Compound	Space group	lab value	Functional	Result
BaS2F10	C2/c	-	r²SCAN+rVV10	in-plane electron effective mass 6.4 m0; density of states effective mass for electrons 9.8 m0; conduction band effective density of states N_c at room temperature 7.6e+20 per cm³; E_CB2 − E_CB1 0.00 eV; effective mass (holes) 11 m0; in-plane hole effective mass 13 m0
In2Te3	No. 12	In2Te3 (F-43m): hole mass 1.23 m_e (300 K)	r²SCAN+rVV10	in-plane electron effective mass 0.24 m0; density of states effective mass for electrons 1.3 m0; conduction band effective density of states N_c at room temperature 3.8e+19 per cm³; E_CB2 − E_CB1 0.05 eV; effective mass (holes) 0.52 m0; in-plane hole effective mass 0.41 m0
PdF2	No. 14	-	r²SCAN+rVV10	in-plane electron effective mass 2.0 m0; density of states effective mass for electrons 3.1 m0; conduction band effective density of states N_c at room temperature 1.4e+20 per cm³; E_CB2 − E_CB1 0.68 eV; effective mass (holes) 3.2 m0; in-plane hole effective mass 4.3 m0
HgSeCl	P-1	-	r²SCAN+rVV10	in-plane electron effective mass 0.23 m0; density of states effective mass for electrons 0.43 m0; conduction band effective density of states N_c at room temperature 7.2e+18 per cm³; E_CB2 − E_CB1 1.05 eV; effective mass (holes) 0.46 m0; in-plane hole effective mass 0.34 m0
Sn3S2Br2	No. 12	-	r²SCAN+rVV10	in-plane electron effective mass 0.27 m0; density of states effective mass for electrons 0.27 m0; conduction band effective density of states N_c at room temperature 3.5e+18 per cm³; E_CB2 − E_CB1 1.14 eV; effective mass (holes) 0.41 m0; in-plane hole effective mass 0.32 m0
BN	No. 42	-	r²SCAN+rVV10	in-plane electron effective mass 0.40 m0; density of states effective mass for electrons 0.70 m0; conduction band effective density of states N_c at room temperature 1.5e+19 per cm³; effective mass (holes) 0.93 m0; in-plane hole effective mass 0.74 m0; hole DOS effective mass 1.6 m0
Zn2MnI6	No. 12	-	r²SCAN+U+rVV10	in-plane electron effective mass 0.34 m0; density of states effective mass for electrons 0.55 m0; conduction band effective density of states N_c at room temperature 1e+19 per cm³; ΔE to next CB (same spin) 0.08 eV; effective mass (holes) 0.82 m0; in-plane hole effective mass 0.55 m0
MnFeBr4	No. 12	-	r²SCAN+U+rVV10	in-plane electron effective mass 1.5 m0; density of states effective mass for electrons 2.3 m0; conduction band effective density of states N_c at room temperature 8.8e+19 per cm³; ΔE to next CB (same spin) 0.81 eV; exchange splitting between the conduction band minima of the two spin channels 1.00 eV; effective mass (holes) 2.1 m0